First-principles data

We ran r2SCAN meta-GGA on a V3Ta2Ge(11-21) slab (space group P6_3/mmc, hexagonal) and found that its surface energy is 2.57 J/m2.
When AlCuSeS (space group I2_12_12_1, orthorhombic) is calculated with r²SCAN with spin-orbit coupling, the spin splitting at the conduction edge in r2SCAN is 0.000 meV, the linear coefficient of the conduction edge's spin splitting in r2SCAN is 0.03 eV Å, the share of Rashba's pattern in the conduction edge's spins in r2SCAN is 0.00 % and the valley splitting of the valence edge in r2SCAN is 0.000 meV.
When BaLaGaO4 (space group P212121) is calculated with Boltzmann equation in r²SCAN, the share of the lattice thermal conductivity that is tunnelling between modes at 300 K by the Boltzmann equation in r2SCAN is 21.25 %, the ratio of the best direction's lattice thermal conductivity to the worst's at 300 K by the Boltzmann equation in r2SCAN is 1.04, the lattice thermal conductivity in r2SCAN at 300 K in the worst direction is 2.01 W/(m K), the mean width of the phonons, as a share of their frequency, at 300 K by the Boltzmann equation in r2SCAN is 3.14 % and the mean lattice thermal conductivity at 300 K by the Boltzmann equation in r2SCAN is 2.05 W/(m K).
We ran r2SCAN meta-GGA on ZnAlSbTe (space group R3m) and found that its lattice thermal conductivity along a at 300 K by the Boltzmann equation in r2SCAN is 16.11 W/(m K), its lattice thermal conductivity along b at 300 K by the Boltzmann equation in r2SCAN is 16.11 W/(m K), its lattice thermal conductivity along c at 300 K by the Boltzmann equation in r2SCAN is 14.38 W/(m K), its free path beyond which half of the heat is carried at 300 K by the Boltzmann equation in r2SCAN is 90.8 nm, its mean lattice thermal conductivity with one isotope of each element at 300 K by the Boltzmann equation in r2SCAN is 16.15 W/(m K) and its share of the heat-carrying phonons' scattering that is by four-phonon collisions at 300 K by the Boltzmann equation in r2SCAN is 15.1 %.
When Sc2Pt2O7 (space group Fd-3m, cubic) is calculated with r2SCAN meta-GGA, the shear modulus is 116 GPa and the Young's modulus is 296 GPa.
We ran HSE06 hybrid DFT on rhombohedral FeBiO3 (space group R3c, rhombohedral) (temperature: 300) and found that its share of the heat-carrying phonons' scattering that is by four-phonon collisions at 300 K by the Boltzmann equation in HSE06 is 18.0 % and its free path beyond which half of the heat is carried at 300 K by the Boltzmann equation in HSE06 is 33.2 nm.
We ran r2SCAN meta-GGA on Tb2PtGa4Si2 (space group I4/mmm) and found that its volume is 19.1 Å³/atom.
When LiCd2InSe4 (space group Cm) (temperature: 300, carriers: holes, doping: 19) is calculated with AMSET in r²SCAN with spin-orbit coupling, the mobility of holes at 300 K by AMSET is 14 cm²/(V s), the Seebeck coefficient with 10¹⁹ holes per cm³ at 300 K by AMSET is 305 μV/K and the peak power factor with holes at 300 K by AMSET is 15.0 μW/(cm K²).
We ran vdW-DF-cx on InScS3 (space group R3m, rhombohedral) and found that its formation energy is -1.27 eV/atom.
When AlScMgO4 (space group R3m, rhombohedral) is calculated with r2SCAN meta-GGA, the electronic permittivity by r2SCAN is 3.41.
We ran Boltzmann equation in PET-MAD, on a structure that the potential relaxed and DFT didn't on Ga4HgAs4Se (space group R3m, rhombohedral) (temperature: 300) and found that its mean lattice thermal conductivity at 300 K by the Boltzmann equation in a learned potential is 5.39 W/(m K), its lattice thermal conductivity in its best direction at 300 K by the Boltzmann equation in a learned potential is 7.09 W/(m K), its lattice thermal conductivity in its worst direction at 300 K by the Boltzmann equation in a learned potential is 1.97 W/(m K), its ratio of the best direction's lattice thermal conductivity to the worst's at 300 K by the Boltzmann equation in a learned potential is 3.60, its mean lattice thermal conductivity with one isotope of each element at 300 K by the Boltzmann equation in a learned potential is 5.47 W/(m K) and its mean width of the phonons, as a share of their frequency, at 300 K by the Boltzmann equation in a learned potential is 1.70 %.
We ran r²SCAN+rVV10 on SnMgAg2S4 (space group P-42m, tetragonal) and found that its formation energy is -0.64 eV/atom.
When Rh3Sr2Sb (space group R-3m, rhombohedral) is calculated with r²SCAN, with independent particles, the film's extinction coefficient k at 193 nm is 1.45, the film's refractive index n at 193 nm is 1.45 and the thickness for an optical density of 3 at 193 nm is 75 nm.
We ran HSE06+D3 on Sb2S3 (space group R-3m, rhombohedral) and found that its theoretical least direct gap is 0.59 eV, its theoretical band gap with spin-orbit coupling is 0.48 eV, its density is 4.90 g/cm³ and its energy above competing phases is 87 meV/atom. Experiment gives Sb2S3 (Pnma) a smallest direct gap of 1.72 eV (single crystal, optical absorption) and a band gap of 1.62 eV. Experiment gives Sb2S3 (stibnite, Pnma) a density of 4.6276 g/cm³ (298 K, X-ray diffraction).
We ran Eliashberg theory (on r²SCAN's linear response, with PBEsol's spin-orbit correction) on maslovite (PtBiTe) and found that its product of λ and the phonons' mean square energy is 59.8 meV² and its logarithmic mean energy of the phonons that couple in r2SCAN, with any correction for spin-orbit coupling is 9.2 meV.
We ran r²SCAN+U on Ca3Cu2As4O16 (space group P1, triclinic) and found that its density is 3.64 g/cm³ and its energy above competing phases is 110 meV/atom.
We ran r2SCAN meta-GGA on ZrHfGe4 (space group Amm2, orthorhombic) and found that its net magnetic moment is 0.00 μB/atom.
We ran AMSET without the carriers' screening of phonons (r²SCAN's bands fitted to HSE06's, with spin-orbit coupling) on brownmillerite Sr2In2O5 (space group Ima2) and found that its share of polar phonons in the pure crystal's scattering of electrons at 600 K is 98 %, its ratio of the best axis's peak power factor with electrons at 600 K by AMSET to the worst axis's at that doping is 1.1, its peak power factor with electrons at 600 K by AMSET along the best axis is 1.7 μW/(cm K²), its conductivity with 10¹⁹ electrons per cm³ at 600 K by AMSET is 25 S/cm and its mobility with 10¹⁹ electrons per cm³ at 600 K by AMSET is 15 cm²/(V s).
When antiperovskite Ca3GeN is calculated with r2SCAN meta-GGA, the net magnetic moment is 0.11 μB/atom.
We ran r²SCAN+rVV10 on a CuCa2O2Cl(0001) slab (space group R-3m, rhombohedral) and found that its surface energy is 0.76 J/m2.
When BiAlCdTe (space group R3m, rhombohedral) is calculated with r²SCAN+rVV10, the lattice thermal conductivity in its best direction at 300 K by the Boltzmann equation in r2SCAN is 6.50 W/(m K) and the rise in the lattice thermal conductivity in r2SCAN with dispersion forces at 300 K with one isotope of each element is 1.2 %.
When Al2MoO6 (space group P42/mnm) is calculated with r2SCAN meta-GGA, the lattice thermal conductivity in its best direction at 300 K by the Boltzmann equation in r2SCAN is 12.04 W/(m K).
We ran r²SCAN+rVV10 on NiBiSe (space group P2_13, cubic) and found that its formation energy is -0.28 eV/atom.
When Sc3SiC (space group Pm-3m) is calculated with r2SCAN meta-GGA, the density is 3.37 g/cm³, the energy above competing phases is -44 meV/atom, the cohesive energy is 5.65 eV/atom and the states at Fermi level is 0.47 per eV per atom.
When Hf2Pd9Hg (space group P4/mmm) is calculated with r2SCAN meta-GGA, the density is 13.16 g/cm³, the energy above competing phases is -2 meV/atom, the cohesive energy is 4.87 eV/atom and the states at Fermi level is 0.28 per eV per atom.
We ran r²SCAN, with independent particles on Mo4W3 (space group I4/mmm, tetragonal) and found that its film's extinction coefficient k at 193 nm is 3.37, its film's refractive index n at 193 nm is 1.16 and its thickness for an optical density of 3 at 193 nm is 32 nm.
We ran r²SCAN with the gap of HSE06, with independent particles on Ba3Zr2O7 (space group I4/mmm) and found that its film's extinction coefficient k at 193 nm is 0.61 and its film's refractive index n at 193 nm is 2.69.
We ran r2SCAN meta-GGA on Ti4ScS8 (space group R-3m, rhombohedral) and found that its theoretical band gap is 0.00 eV.
We ran HSE06 hybrid DFT on Bi4La2O9 (space group C2, monoclinic) and found that its theoretical band gap is 2.46 eV.
We ran Boltzmann equation in r²SCAN+U+rVV10, with H's mass set to 19 on GdH2Br (space group R-3m) (temperature: 300, mass of: H, mass: 19.0) (remark: without scattering by spins) and found that its lattice thermal conductivity along b at 300 K by the Boltzmann equation in r2SCAN+U, with one element's mass changed is 6.10 W/(m K) and its lattice thermal conductivity along c at 300 K by the Boltzmann equation in r2SCAN+U, with one element's mass changed is 1.36 W/(m K).
We ran Boltzmann equation in r²SCAN+U on NiO (space group Fm-3m) (temperature: 300) and found that its mean width of the phonons, as a share of their frequency, at 300 K by the Boltzmann equation in r2SCAN+U is 1.29 % and its share of the lattice thermal conductivity that is tunnelling between modes at 300 K by the Boltzmann equation in r2SCAN+U is 0.33 %.
When Mg2BaP2 (space group P-3m1, trigonal) is calculated with an optimally tuned hybrid with spin-orbit coupling, the theoretical band gap is 2.02 eV.